Computed values

Na on Cd's site at the intrinsic stacking fault on (111) in cadmium telluride (CdTe) in F-43m (charge -1) was studied in HSE06 on r²SCAN geometries (remark: not checked against measurements), where its segregation energy (on the site nearest the fault plane, negative if bound, from the side of the polar fault on which the guest's energy is lower) equals -0.008 eV and its segregation energy (on the lowest site near the fault, negative if bound, from the side of the polar fault on which the guest's energy is lower) equals -0.011 eV.
one boron atom incorporated on the silicon sublattice of CoSi at 3.0 Å below the Co/Si-terminated (100) face was studied in rev-vdW-DF2 (remark: this method missed its lab check on pure metals), where its segregation energy (from the like site 4.4 Å deep, negative if this site is favored) equals 0.01 eV.
Within RPBE on r²SCAN geometries, Sb on W's site at the top of the slip by 1/2[1-11] on (110) in tungsten (W) in Im-3m (remark: not checked against measurements) is found to have a segregation energy (on the site nearest the fault plane, negative if bound) of -1.084 eV.
Rh on Cu's site at the intrinsic stacking fault on (111) in copper (Cu) in Fm-3m was studied in DFT (r2SCAN) (remark: not checked against measurements), where its segregation energy (on the site nearest the fault plane, negative if bound) equals 0.019 eV and its segregation energy (on the lowest site near the fault, negative if bound) equals -0.011 eV.
Within PBEsol on r²SCAN geometries, Sc on Ru's site at the coherent twin boundary on (10-12) in ruthenium metal (Ru) in P6_3/mmc (remark: not checked against measurements; the reference site may not be converged) is found to have a segregation energy (on the tighter site in the fault plane, negative if bound) of 0.067 eV and a segregation energy (on the lowest site near the fault, negative if bound) of -0.859 eV.
Within PBEsol on r²SCAN geometries, interstitial F at the intrinsic stacking fault on (111) in iridium (Ir) in Fm-3m (remark: not checked against measurements) is found to have a segregation energy (on the lowest site in the fault, negative if bound) of -0.077 eV.
Within PBEsol on rescaled r²SCAN geometries (VASP), Sn on Ga's site at the antiphase boundary on (110) in gallium antimonide (GaSb) in F-43m (charge +1) (remark: not checked against measurements) is found to have a segregation energy (on the site nearest the fault plane, negative if bound) of -0.165 eV.
Within HSE06 on r²SCAN geometries, B on C's site at the extrinsic stacking fault on (111) in silicon carbide (SiC) in F-43m (charge -1) (remark: not checked against measurements) is found to have a segregation energy (on the site nearest the fault plane, negative if bound, from the side of the polar fault on which the guest's energy is lower) of 0.089 eV and a segregation energy (on the lowest site near the fault, negative if bound, from the side of the polar fault on which the guest's energy is lower) of -0.037 eV.
Sb in place of one Zr atom 4.3 Å below the Si-terminated ZrSi2(021) surface (axes c < a < b) was studied in RPBE on rescaled rev-vdW-DF2 geometries (remark: the same calculation in rev-vdW-DF2 missed its lab check on pure metals; reference state: metastable, as a structure with a displaced host atom lies lower), where its segregation energy (from the like site 4.6 Å deep, negative if this site is favored) equals 0.20 eV.
Within PBEsol on r²SCAN geometries, Sc on Hf's site at the I2 stacking fault on (0001) in hafnium (Hf) in P6_3/mmc (remark: not checked against measurements) is found to have a segregation energy (on the site nearest the fault plane, negative if bound) of 0.108 eV and a segregation energy (on the lowest site near the fault, negative if bound) of 0.037 eV.
Within r²SCAN (VASP), Si on P's site at the intrinsic stacking fault on (111) in aluminium phosphide (AlP) in F-43m (charge -1) (remark: not checked against measurements; uncertain by about 0.005 eV from the potential step across the fault) is found to have a segregation energy (on the site nearest the fault plane, negative if bound, from the side of the polar fault on which the guest's energy is lower) of 0.013 eV and a segregation energy (on the lowest site near the fault, negative if bound, from the side of the polar fault on which the guest's energy is lower) of -0.009 eV.
P on As's site at the coherent twin boundary on (111) in gallium(III) arsenide (GaAs) in F-43m (a rotation twin, charge 0) was studied in PBEsol on rescaled r²SCAN geometries (VASP) (remark: not checked against measurements), where its segregation energy (on the site nearest the fault plane, negative if bound) equals 0.006 eV and its segregation energy (on the lowest site near the fault, negative if bound) equals -0.001 eV.
Ga on Al's site at the top of the slip by 1/6[11-2] on (111) in aluminum (Al) in Fm-3m was studied in DFT (r2SCAN) (remark: not checked against measurements), where its segregation energy (on the site nearest the fault plane, negative if bound) equals -0.057 eV and its change in the fault energy per 1% of sites (estimated for a dilute random solution) equals -2.9 mJ/m².
Nb on Ni's site at the antiphase boundary on (110) in nickel monoaluminide (NiAl) in Pm-3m (with a shift of 1/2[1-11], after sliding sideways from the ideal structure) was studied in PBEsol on r²SCAN geometries (remark: not checked against measurements), where its segregation energy (on the site nearest the fault plane, negative if bound) equals -0.537 eV.
Within HSE06 on r²SCAN geometries, Fe on Zn's site at the inversion domain boundary of the type IDB* on (10-10) in ZnO in P63mc (charge +1) (remark: not checked against measurements) is found to have a segregation energy (on the site nearest the fault plane, negative if bound) of 0.035 eV and a segregation energy (on the lowest site near the fault, negative if bound) of -0.084 eV.
Within HSE06 on r²SCAN geometries (VASP), Ga on In's site at the intrinsic stacking fault on (111) in InAs in F-43m (charge 0) (remark: not checked against measurements) is found to have a segregation energy (on the site nearest the fault plane, negative if bound) of 0.017 eV and a segregation energy (on the lowest site near the fault, negative if bound) of 0.002 eV.